Calculated properties

| Compound | Space group | System | Method | Remark | Result |
|---|---|---|---|---|---|
| WCoNi2Si5 | P3m1 | (11-20) surface, 5.6 Å film | MACE-MPA-0 (machine-learned potential) | - | specific surface energy 1.42 J/m² |
| CaLu2O4 | Fd-3m | neutral Lu vacancy, 28-atom cell | HSE06 | - | calculated maximum bandgap in the neighbourhood of the Fermi energy 3.711 eV; calculated ε(lowest unoccupied) − ε(highest occupied) 0.000 eV; net spin magnetization integrated over the cell 3 Bohr magnetons; largest local magnetic moment (spin contribution) 0.510 Bohr magnetons |
| B1 zinc oxide | - | Rh_Zn defect, 1-in-16 replacement | HSE06 | - | calculated ε(lowest unoccupied) − ε(highest occupied) 0.000 eV |
| CaY₃Zr₂N₆ | C2/m, No. 12 | V_N[0] defect (next to 2 Ca, 3 Y and 1 Zr), 36-site supercell, all Δμ = 0 relative to the elemental phases | PET-OMAD-S (machine-learned potential) | - | energy of formation 3.46 eV |
| Li₂CdGeS₄ | Pmn2₁, No. 31 | Li_Ge[0] defect, 32-site supercell | LDA | - | net spin magnetization integrated over the cell 0.982 Bohr magnetons; largest local magnetic moment (spin contribution) 0.191 Bohr magnetons |
| Hf₂PtGa₂ | C2/m, No. 12 | - | r²SCAN | - | average DOS within approximately ±0.4 eV of the Fermi level 0.567 states/eV per atom |
| VMn₃Te₈ | - | Ga_Mn defect in a sheet, 1-in-9 replacement | BEEF-vdW | doubtful | net spin magnetization integrated over the cell 27.49 Bohr magnetons |
| ZrTiSi | P4/nmm | (100) surface, 7.5 Å film | PET-OMAD-S (machine-learned potential) | - | specific surface energy 2.21 J/m² |
| Ti₂PtPdGa₂ | P6̄m2, No. 187 | - | HSE06 | - | average DOS within approximately ±0.4 eV of the Fermi level 0.478 states/eV per atom |
| SrCaRhAgN | Pmmm | - | HSE06 | - | volume 20.9 A^3/atom |
| wurtzite-stannite MgCu₂SiSe₄ | - | Ag_Cu defect, 1-in-8 replacement | r²SCAN | - | lattice parameter a 7.976 Å; b-axis lattice constant 6.834 Å; cell parameter along the c axis 6.555 Å; mean dopant–neighbour distance over the 4 closest atoms 2.609 Å; relative change in mean atomic volume 1.673 % |
| ditantalum silicide | I4/mcm, No. 140 | Be_Si defect, 6.25% Be doping | r²SCAN | - | average DOS within approximately ±0.4 eV of the Fermi level 0.530 states/eV per atom |